Calculated properties

Formula & System & Theory & Remark & Result \\
\hline
reaction in which HF, acting with the H$_{3}$O⁺ cation, splits the Ge–O bond of GeF$_{3}$–OSi(OH)$_{3}$ (a cluster model of germanium silicate) in water & associative route in 1 M pre-associated etchant with 3 extra explicit solvent waters & PBE0-D3(BJ)/SMD//B3LYP-D4 & this method missed its lab check; in ωB97M-V/SMD it lies below a neighboring minimum, so is no barrier from that side & Gibbs energy of the fourth transition state relative to the separated reactants (H transfer, 25 °C) -7.6 kJ/mol \\
scission by aqueous HF$_{2}$⁻ of the Ge–N bond in a GeF$_{3}$-NHGe(OH)$_{3}$ cluster modeling the oxidized surface of germanium nitride & 3 added explicit waters, c(etchant) = 1 mol/L, along the associative path & ωB97M-V/C-PCM//B3LYP-D4 & this method missed its lab check & Gibbs energy of the fourth transition state relative to the separated reactants (Ge-F forms and H transfer, 25 °C) -26.4 kJ/mol; Gibbs energy of the fourth intermediate relative to the separated reactants (adduct, 25 °C) -88.6 kJ/mol; Gibbs energy of the fifth transition state relative to the separated reactants (2 H transfers, 25 °C) -67.2 kJ/mol; Gibbs energy of the fifth intermediate relative to the separated reactants (adduct, 25 °C) -91.1 kJ/mol; Gibbs energy of the sixth transition state relative to the separated reactants (Ge-N breaks and H transfer, 25 °C) -51.2 kJ/mol; Gibbs energy of the product complex relative to the separated reactants (25 °C) -111.7 kJ/mol \\
the aqueous cleavage of the Zr-O bond of Zr(OH)3-OZr(OH)3 (a cluster model of ZrO2) by H2SO4 & 3 further explicit waters, etchant at 1 mol/L, its parts already together, a path on which the metal first binds the new group & PBE0-D3(BJ)/SMD//B3LYP-D4 & this method missed its lab check; includes the metal's uptake of water; the metal may hold too few waters; forms with a further bridge, which can be much lower, were left out & Gibbs energy of the fourth transition state relative to the separated reactants (Zr-O breaks, 25 °C) -85.1 kJ/mol \\